Calculated properties

PBE0 predicts that Ge<sub>2</sub>BiSbTe<sub>5</sub> [P1, No. 1] (P1 atomic arrangement with 44% mixed pairs) has a calculated band gap of 1.01 eV.

DFT (PBE) predicts that MoN<sub>2</sub> [P6<sub>3</sub>/mmc, No. 194] has a volume of 9.6 Å³/atom.

DFT (PBEsol) predicts that Ca<sub>2</sub>TiSnO<sub>6</sub> [P4mm, No. 99] has a lowest optical phonon at the zone centre (negative if imaginary) of 21.28 cm⁻¹, a mean electronic relative permittivity of 4.795, a long-wavelength refractive index (mean over directions) of 2.190 and a birefringence (extraordinary less ordinary index) of -0.038.

PBE+SOC gives a free-standing 2D crystal of CdCl<sub>2</sub> a calculated smallest direct gap of 3.862 eV.

DFT (PBE) predicts that Ta<sub>2</sub>Nb<sub>2</sub>AsBi<sub>3</sub> [C2, No. 5] has a density of states within about 0.2 eV of the Fermi level of 0.276 states/eV per atom.

B3LYP gives AuCo<sub>4</sub>GaS<sub>8</sub> [F-43m, No. 216] (P = 8 GPa) a calculated smallest direct gap of 2.270 eV.

WC predicts that Mn<sub>2</sub>AuZn [P4/mmm, No. 123] (uniaxial strain ∥ [110]: +0.75%) (remark: not the ground state) has a net magnetic moment of 1.92 μB/atom.

DFT (PBE) gives SnSiO4 [I41md] a volume of 10.4 Å³/atom.

DFT (PBE) predicts that MoP [P-6m2, No. 187] (P = 2.5 GPa) has a density of states within about 0.2 eV of the Fermi level of 0.396 states/eV per atom and a mean Fermi velocity of 6.122 10⁵ m/s.

MACE-MPA-0 (machine-learned potential) predicts that Cu2CdSnO4 [P312] has a shear modulus (Hill average) of 30.48 GPa, a Young's modulus (Hill average) of 83.14 GPa, a highest zone-centre vibration of the computed cell of 643.1 cm⁻¹ and an energy relative to the P-3m1 order of -183.7 meV/atom.

DFT (PBE) gives Mo2Ag2Cu [I4mm] a lattice constant a of 2.697 Å, a lattice constant c of 21.43 Å, a density of 10.04 g/cm³, a mean distance to the nearest neighbour of 2.692 Å, a shortest distance from Cu to its first shell of neighbours of 2.685 Å and a longest distance from Cu to its first shell of neighbours of 2.774 Å.

SevenNet-0 (machine-learned potential) gives ordered HfGe<sub>0.5</sub>Si<sub>1.5</sub> [C2, No. 5] a formation energy of -0.52 eV/atom.

DFT-LDA predicts that Sc<sub>3</sub>AlIn<sub>2</sub>N<sub>6</sub> [C2/m, No. 12] (remark: doubtful) has a mean electron effective mass of 0.28 m_e.

rSCAN gives ordered SnZr<sub>0.5</sub>Ti<sub>0.5</sub>O<sub>3</sub> [P4mm, No. 99] a volume of 13.6 Å³/atom.

DFT (PBE) predicts that Hf4MoN5 [R-3m] has a density of states within about 0.2 eV of the Fermi level of 0.412 states/eV per atom.

MACE-MPA-0 (machine-learned potential) gives ZnHg2STe2 [P3m1] a bulk modulus of 39 GPa.